First-principles data

Q: What does DFT-HSE06 give for Hf2Al (space group P6_3/mmc)?
A: The E_f is -0.29 eV atom⁻¹.

Q: What does r2SCAN+rVV10 give for Sr2Au3Si (space group R-3m)?
A: The E_f is -0.55 eV atom⁻¹.

Q: What does DFT-r2SCAN give for AuGaSiSe4 (space group I-4)?
A: The E_f is -0.44 eV atom⁻¹.

Q: What does SCAN give for Sn2As2Te5 (space group P-3m1) (remark: doubtful: it includes the strain energy of another functional's geometry)?
A: The E_f is -0.07 eV atom⁻¹.

Q: What does DFT-r2SCAN give for Sn5S2SeTe2 (space group C2/m)?
A: The E_f is -0.33 eV atom⁻¹.

Task: estimate the DFT (LDA) result for NiCuGa2 (space group I-4m2).
Answer: E_f -0.23 eV atom⁻¹

Task: estimate the DFT-HSE06 result for Sr4Sn2TeSe5 (space group C2/m).
Answer: E_f -1.54 eV atom⁻¹

Q: What does SevenNet-l3i5 (machine-learned potential) give for V5Al (space group Cmmm)?
A: The E_f is -0.08 eV atom⁻¹.